DFT results

With DD-PBE0 on HSE06 geometries, we obtain for a vacancy of Si in beta-Si3N4 (P63/m) (charge -1, spin 1/2, about C1 symmetry, nucleus: N with 1 N at 1.50 Å and 2 Si at 1.73 to 1.77 Å, part of the defect, 4.01 Å from the atom with the most spin) an isotropic ¹⁴N hyperfine coupling a of -0.18 MHz, an axial ¹⁴N hyperfine coupling b (A∥ = a + 2b) of 0.09 MHz, a quadrupole coupling eQVzz/h of ¹⁴N of 6.91 MHz and a net spin on the atom (in its Voronoi cell) of 0.000 electrons.